{"compound": "180° ferroelectric domain wall lying in the (21-30) plane of wurtzite SiC", "system": "IDB* model, kink interval 2½ cells, step mechanism: kink motion, biaxial strain (in the plane perpendicular to the polarization axis): +2%", "method": "HSE06 on r²SCAN+rVV10 geometries", "remark": "not checked against measurements", "domain wall energy [mJ/m²]": 490.5, "domain-wall motion barrier per unit wall area [mJ/m²]": 360.0}
{"compound": "180° ferroelectric domain wall lying in the (11-20) plane of wurtzite ZnO", "system": "armchair inversion domain boundary, -3% biaxial strain perpendicular to the c axis", "method": "PBEsol", "remark": "not checked against measurements", "domain wall energy [mJ/m²]": 224.9, "domain-wall motion barrier per unit wall area [mJ/m²]": 192.5, "ΔP (across the wall) [μC cm⁻²]": 197.4}
{"compound": "180° domain wall of (100) orientation in HfO2 in its polar orthorhombic Pca2_1 structure", "system": "wall preserving the tetragonal pattern and polar-layer alignment, Δa/a = +1.5% and Δb/b = 0% at right angles to the polar axis", "method": "r²SCAN+rVV10", "remark": "not checked against measurements", "domain wall energy [mJ/m²]": 273, "wall-migration barrier for the entire wall advancing one step, each O staying in its own cation tetrahedron [mJ/m²]": 122.1, "difference in polarization between the two sides of the wall, O staying in its cation tetrahedron [μC cm⁻²]": 102.2, "expansion normal to the domain wall [pm]": 4}
{"compound": "180° ferroelectric domain wall lying in the (11-20) plane of wurtzite Al0.917Sc0.083N", "system": "armchair inversion domain boundary, single random configuration of 240 sites", "method": "LDA on r²SCAN+rVV10 geometries", "remark": "not checked against measurements", "domain wall energy [mJ/m²]": 273, "mean DW migration barrier, planar wall, per step [mJ/m²]": 268}
{"compound": "the 180° domain wall on (010) in polar orthorhombic (Pca21) Hf0.250Zr0.750O2", "system": "with the tetragonal pattern kept and the polar layers in register, one random arrangement of 216 sites", "method": "PBEsol on r²SCAN+rVV10 geometries", "remark": "not checked against measurements", "domain wall energy [mJ/m²]": 319, "mean barrier for the wall to move one step, held flat (with oxygen staying in its cation tetrahedron) [mJ/m²]": 26}
{"compound": "180° domain wall of (100) orientation in Hf0.5Zr0.5O2 in its polar orthorhombic Pca2_1 structure", "system": "with the tetragonal pattern reversed and the polar layers in register, cations ordered in planes that alternate along c, at +2% biaxial strain across the polar axis", "method": "LDA on r²SCAN+rVV10 geometries", "remark": "not checked against measurements", "domain wall energy [mJ/m²]": 298.5, "barrier for the whole domain wall to move one step, with oxygen crossing the cation plane [mJ/m²]": 29.3}
{"compound": "180° ferroelectric domain wall lying in the (11-20) plane of wurtzite Al0.917Ga0.083N", "system": "armchair inversion domain boundary, single random configuration of 240 sites", "method": "HSE06 on r²SCAN+rVV10 geometries", "remark": "not checked against measurements", "domain wall energy [mJ/m²]": 295, "mean DW migration barrier, planar wall, per step [mJ/m²]": 312}
{"compound": "180° ferroelectric domain wall lying in the (11-20) plane of wurtzite Al0.625Sc0.375N", "system": "armchair inversion domain boundary, single random configuration of 240 sites", "method": "LDA on r²SCAN+rVV10 geometries", "remark": "not checked against measurements", "domain wall energy [mJ/m²]": 190, "mean DW migration barrier, planar wall, per step [mJ/m²]": 138}
{"compound": "180° ferroelectric domain wall lying in the (31-40) plane of wurtzite MgS", "system": "IDB* model, kink interval 3½ cells, step mechanism: kink motion, biaxial strain (in the plane perpendicular to the polarization axis): -3%", "method": "HSE06 on r²SCAN+rVV10 geometries", "remark": "not checked against measurements", "domain wall energy [mJ/m²]": 107.7, "domain-wall motion barrier per unit wall area [mJ/m²]": 67.6}
{"compound": "180° domain wall of (010) orientation in ZrO2 in its polar orthorhombic Pca2_1 structure", "system": "with the tetragonal pattern reversed and the polar layers shifted by half a cell", "method": "PBEsol", "remark": "not checked against measurements; the cell's two walls differ", "domain wall energy [mJ/m²]": 293.7, "wall-migration barrier for the entire wall advancing one step, each O staying in its own cation tetrahedron [mJ/m²]": 328.3}
{"compound": "(10-10) 180° domain wall in R3c LiNbO3", "system": "the X wall", "method": "r²SCAN+rVV10", "remark": "not checked against measurements; the cell's two walls differ", "domain wall energy [mJ/m²]": 195.4, "domain-wall motion barrier per unit wall area [mJ/m²]": 23.0, "activationless field for motion of the whole domain wall at 0 K [MV/cm]": 3.5}
{"compound": "180° ferroelectric domain wall on (100) in tetragonal PbTi0.917Zr0.083O3", "system": "one random 180-site configuration", "method": "PBEsol on r²SCAN+rVV10 geometries", "remark": "not checked against measurements; the walls aren't all flat", "domain wall energy [mJ/m²]": 179, "mean DW migration barrier, planar wall, per step [mJ/m²]": 102}
{"compound": "180° ferroelectric domain wall lying in the (11-20) plane of wurtzite Al0.917B0.083N", "system": "armchair inversion domain boundary, single random configuration of 240 sites", "method": "HSE06 on r²SCAN+rVV10 geometries", "remark": "not checked against measurements", "domain wall energy [mJ/m²]": 300, "mean DW migration barrier, planar wall, per step [mJ/m²]": 270}
{"compound": "(10-10) 180° domain wall in R3c LiTaO3", "system": "X-oriented 180° domain wall, biaxially strained by +3% transverse to the polar axis", "method": "r2SCAN", "remark": "not checked against measurements", "domain wall energy [mJ/m²]": 77.7, "domain-wall motion barrier per unit wall area [mJ/m²]": 7.5, "ΔP (across the wall) [μC cm⁻²]": 112.2}
{"compound": "180° ferroelectric domain wall lying in the (10-10) plane of wurtzite Al0.667Ga0.333N", "system": "zigzag-type IDB*, one random solid-solution snapshot, N = 216 sites", "method": "PBEsol on r²SCAN+rVV10 geometries", "remark": "not checked against measurements", "domain wall energy [mJ/m²]": 280, "mean DW migration barrier, planar wall, per step [mJ/m²]": 539}
{"compound": "180° ferroelectric domain wall lying in the (11-20) plane of wurtzite Al0.917Lu0.083N", "system": "armchair inversion domain boundary, single random configuration of 240 sites", "method": "r²SCAN on r²SCAN+rVV10 geometries", "remark": "not checked against measurements", "domain wall energy [mJ/m²]": 247, "mean DW migration barrier, planar wall, per step [mJ/m²]": 279}